Simulation summary

When an In atom (bonded to 5 O; 3.52 Å from the defect) (the higher in coupling of 2 such) at an O vacancy holding two H (charge 0; as two H on metals; the missing O was bonded to 2 In, 1 Ga and 1 Zn; nearest metals Ga at 2.2 Å, Zn at 2.2 Å, In at 2.2 Å, In at 2.3 Å and In at 3.6 Å) in a-InGaZnO (In:Ga:Zn = 10:1:1) is calculated with r2SCAN (remark: such values missed their lab check, which had only other elements; a learned potential made the glass; the sign means little, as η is near 1), the C_Q(¹¹⁵In) is 149 MHz and the asymmetry ηQ of the quadrupole coupling tensor is 0.96.

When an In atom (bonded to 5 O; to 6 O without the defect; 2.58 Å from the defect) at an O vacancy holding one H (charge -1; as H on metal; the missing O was bonded to 3 In and 1 Ga; nearest metals Ga at 1.9 Å, In at 2.6 Å, In at 2.7 Å, In at 3.1 Å and Ga at 3.2 Å) in underdense amorphous InGaZnO4 of density 5.53 g/cm³ is calculated with HSE06 on r2SCAN geometries (remark: such values missed their lab check, which had only other elements; a learned potential made the glass; metals trap two of the electrons, and in HSE06 such forms are almost never as stable as charge +1; includes a lasting rearrangement of the glass), the C_Q(¹¹⁵In) is 252 MHz.

When an In atom (bonded to 5 O; 3.52 Å from the defect) at an O vacancy holding one H (charge -1; as H on metal; the missing O was bonded to 1 In, 1 Ga and 1 Zn; nearest metals Ga at 1.6 Å, In at 2.2 Å, Zn at 2.9 Å, In at 3.3 Å and In at 3.5 Å) in a-InGaZnO (In:Ga:Zn = 5:1:6) is calculated with HSE06 on r2SCAN geometries (remark: such values missed their lab check, which had only other elements; a learned potential made the glass; it may ionize in a larger cell; metals trap two of the electrons, and in HSE06 such forms are almost never as stable as charge +1), the C_Q(¹¹⁵In) is -230 MHz.

We ran LAK on r2SCAN geometries on an In atom (neighbours O at 2.12, 2.15, 2.30, 2.31, 2.39 and 2.58 Å; H at 1.84 Å; nearest metal In at 3.14 Å; 1.84 Å from the defect) at interstitial H (charge -1; as H on metal; nearest metals In at 1.8 Å, In at 2.0 Å, In at 2.2 Å, In at 3.0 Å and In at 3.4 Å) in In2O3 in the amorphous state (remark: such values missed their lab check, which had only other elements; a learned potential made the glass; usually not the lowest form at this charge; includes a lasting rearrangement of the glass; the sign means little, as η is near 1) and found that its C_Q(¹¹⁵In) is 221 MHz and its asymmetry ηQ of the quadrupole coupling tensor is 0.97.

When an In atom (bonded to 5 O; 2.79 Å from the defect) at interstitial H (charge -1; as a hydroxyl; nearest metals In at 2.4 Å, Zn at 2.6 Å, In at 2.8 Å, In at 2.8 Å and In at 3.1 Å) in a-InGaZnO (In:Ga:Zn = 4:1:1) is calculated with LAK on r2SCAN geometries (remark: such values missed their lab check, which had only other elements; a learned potential made the glass; metals trap two of the electrons, and in HSE06 such forms are almost never as stable as charge +1; includes a lasting rearrangement of the glass), the C_Q(¹¹⁵In) is -175 MHz.

When an In atom (bonded to 6 O; 2.42 Å from the defect) at interstitial H (charge +1; as a hydroxyl; nearest metals Zn at 2.4 Å, In at 2.4 Å, Zn at 2.5 Å, Zn at 2.7 Å and Zn at 2.7 Å) in a-InGaZnO (In:Ga:Zn = 1:3:2) is calculated with HSE06 on r2SCAN geometries (remark: such values missed their lab check, which had only other elements; a learned potential made the glass), the C_Q(¹¹⁵In) is 278 MHz.

When an In atom (bonded to 5 O at 2.05 to 2.22 Å) in amorphous In-Ga-Zn oxide (In:Ga:Zn = 2:1:3) (defect-free, quenched sample 2) is calculated with HSE06 on r2SCAN geometries (remark: such values missed their lab check, which had only other elements; a learned potential made the glass), the C_Q(¹¹⁵In) is -327 MHz.

We ran HSE06 on r2SCAN geometries on an In atom (bonded to 6 O; to 5 O without the defect; 3.77 Å from the defect) at interstitial H (charge -1; as H on metal; nearest metals In at 1.8 Å, In at 1.9 Å, Ga at 2.8 Å, In at 3.4 Å and Ga at 3.5 Å) in a-InGaZnO (In:Ga:Zn = 2:1:1) (remark: such values missed their lab check, which had only other elements; a learned potential made the glass; usually not the lowest form at this charge) and found that its C_Q(¹¹⁵In) is 264 MHz.

We ran HSE06 on r2SCAN geometries on an In atom (bonded to 4 O at 2.03 to 2.13 Å) in amorphous indium-gallium oxide (2:1 In:Ga) (defect-free, quenched sample 2) (remark: such values missed their lab check, which had only other elements; a learned potential made the glass) and found that its C_Q(¹¹⁵In) is -211 MHz.

We ran HSE06 on r2SCAN geometries on an In atom (bonded to 5 O at 2.02 to 2.21 Å) in a-InGaZnO (In:Ga:Zn = 5:1:3) (defect-free, quenched sample 2) (remark: such values missed their lab check, which had only other elements; a learned potential made the glass; the sign means little, as η is near 1) and found that its C_Q(¹¹⁵In) is -185 MHz.

We ran HSE06 on r2SCAN geometries on an In atom (neighbours O at 2.05, 2.06, 2.28, 2.34 and 2.55 Å; H at 1.88 Å; nearest metal In at 3.19 Å; 1.8 Å from the defect) at an O vacancy holding two H (charge +2; as one H on metal and a hydroxyl; the missing O was bonded to 3 In; nearest metals In at 1.8 Å, In at 2.2 Å, In at 2.3 Å, In at 3.7 Å and In at 3.7 Å) in amorphous In-Ga oxide (In:Ga = 3:1) (remark: such values missed their lab check, which had only other elements; a learned potential made the glass) and found that its C_Q(¹¹⁵In) is -330 MHz and its asymmetry ηQ of the quadrupole coupling tensor is 0.82.

We ran LAK on r2SCAN geometries on an In atom (bonded to 5 O; 3.83 Å from the defect) at interstitial H (charge -1; as H on metal; nearest metals In at 1.8 Å, In at 2.2 Å, Ga at 2.6 Å, In at 2.8 Å and In at 3.4 Å) in amorphous In-Ga-Zn oxide (In:Ga:Zn = 3:1:1) (remark: such values missed their lab check, which had only other elements; a learned potential made the glass; usually not the lowest form at this charge; includes a lasting rearrangement of the glass) and found that its C_Q(¹¹⁵In) is 192 MHz.